Simulation summary

We ran rev-vdW-DF2 on OH adsorbed on Mo(321) precovered with 3.0 (CH3)3CN per nm² (1.67 nm² cell) (remark: this method missed its lab check on clean surfaces; the layer has a lower arrangement that the search missed; the search may have missed a lower arrangement of the layer; the clean surface's cell may differ in width) and found that its change in adsorbate binding energy from the clean surface (positive = weakened, negative = strengthened) is 0.16 eV.
When CH$_2$(ads) on Ru(0001) precovered with cyclopentadienyl (Cp) groups at 1.9 per nm² (simulation cell of 1.59 nm² in the surface plane) is calculated with r2SCAN+rVV10//rev-vdW-DF2 (remark: the same calculation in rev-vdW-DF2 missed its lab check on clean surfaces; the clean surface's cell may differ in width), the change in adsorbate binding energy from the clean surface (positive = weakened, negative = strengthened) is 0.11 eV.